GeSi3W2 in Amm2, orthorhombic, (0 1 0) face, t_film = 4.6 Å
functional: DFT-LDA
remark: doubtful: it includes the strain energy of another functional's geometry
surface formation energy: 2.40 J m-2

GeLi2PbS4 in I-42m, tetragonal, substitutional Al impurity at the Ge site, 1 out of 4
functional: r2SCAN meta-GGA
lattice parameter a: 6.462 Å
cell parameter along the c axis: 8.015 Å
average of the 4 shortest interatomic distances from the doping site: 2.242 Å
change in average atomic volume: 0.117 %

HfTiO4 in P21/m
functional: GGA-PBE
lattice parameter a: 6.054 Å
b: 3.637 Å
cell parameter along the c axis: 6.995 Å

Ni2GeSi in P21/m, (010) surface, 6.7 Å film
functional: GGA-PBE
remark: doubtful: it includes the strain energy of another functional's geometry
surface formation energy: 1.63 J m-2